DFT results

rhombohedral Ce₂SiBr₂ (R3̄m, No. 166) by r2SCAN+rVV10 -> layer thickness between outermost nuclei 6.92 Å, layer strain when freed 0.0 %, layer spacing in the crystal 9.93 Å, shortest contact between layers 3.92 Å